DFT-r2SCAN gives tetragonal ScZr2InB [P4/mmm] a heat of formation of -0.52 eV/atom.